Calculated properties

Compound  System  Theory  Remark  Result
Ta–N bond cleavage in TaO(OH)$_2$-NHTaO(OH)$_2$ (a cluster model of an oxidized tantalum nitride surface) by H$_3$PO$_4$ in aqueous solution  pathway with the entering group first bound to the metal, at 1 M etchant with 3 more explicit waters  LC-ωPBE-D3(BJ)/SMD//B3LYP-D4  this method missed its lab check; the change with temperature is unreliable; another path, with a much lower barrier, may be taken instead; rough, as its top isn't a saddle; the metal has fewer neighbors than in many solids, so may react far more easily than its film; the metal may hold too few waters; ωB97M-V's barriers on metals are below measured ones; forms with a further bridge, which can be much lower, were left out  log10 of the Eyring rate constant per bond (s⁻¹) at 80 °C and 1 M etchant 5.7; log10 of the Eyring rate constant per bond (s⁻¹) at 160 °C and 1 M etchant 7.2
bare AlN (10$\bar{1}$0) substrate  Cl atom (bonded to Ta) of intact adsorbed TaCl5, surface coverage 1.08 nm⁻²  PBEsol ΔSCF on r²SCAN+rVV10 geometries  not checked against measurements; partly dissociated, with a bond stretched by over 18%; at best metastable, as a reacted form is lower  Cl 2p3/2 binding energy shift with respect to the mean Cl bonded to Ta in the free TaCl$_5$ molecule (5 atoms) -2.66 eV
shorted FeCAP made of (001)-oriented Pca21 ZrO$_2$ and (111)-oriented, titanium-terminated TiN electrodes  8 cation planes thick, rock-salt TiN strained to fit the film, abrupt single-domain model, polarization counted from cubic fluorite, with 1/2 O added for each outermost cation at its top interface, at the top electrode  r²SCAN+rVV10  this method missed its lab check; a band edge is near the Fermi level in r2SCAN+rVV10, so carriers may spill into the film; electrons in the film probably pin an interface's barrier; includes any change in the interface's bonding  Δφ$_{Bn}$ on switching P from pointing toward the electrode to pointing away from it 0.19 eV
zircon-type HfSiO$_4$  phosphorus-nitrogen pair ($\mathrm{P_{Si}}$–$\mathrm{N_{O}}$), net charge +1, electron spin 1/2, roughly Cs local symmetry  PBEsol on HSE06 geometries  -  total hafnium spin population -0.01 electrons; total nitrogen spin population 0.73 electrons; total oxygen spin population 0.27 electrons; total phosphorus spin population 0.01 electrons; total silicon spin population 0.00 electrons
monoclinic HfO$_2$  scandium-indium pair ($\mathrm{Sc_{Hf}}$–$\mathrm{In_{Hf}}$), charge -1, spin 1/2, about C1 symmetry, nucleus: Sc with 7 O at 2.09 to 2.26 Å, part of the defect, 2.1 Å from the atom with the most spin  PBEsol on HSE06 geometries  not checked against measurements; a lower, rearranged state exists  scandium-45 quadrupole coupling constant (QCC) -13.4 MHz
MoO2Cl2 adsorbed on GaN(10-10), with one NH2 on each top Ga and one H on each top N  coverage 1.01 per nm², intact  r²SCAN+rVV10  -  Q$_{Bader}$(adsorbate), net -0.29 e; adsorption-induced change in vacuum level, ΔE$_{vac}$ 1.82 eV
Langmuir–Hinshelwood step SiBr* + H* → HBr* + Si* on Si-terminated Mo$_5$Si$_3$(110)  -  optB88-vdW//rev-vdW-DF2  not checked against measurements  reaction energy with each species adsorbed separately 1.82 eV
Be on Ti's site in amorphous TiSi  mean over sites  RPBE on r²SCAN geometries  not checked against measurements; a learned potential made the glass; some hops end in hardly any well; sites were chosen for an easy hop of the host's atom  jump barrier into an adjacent titanium vacancy 0.24 eV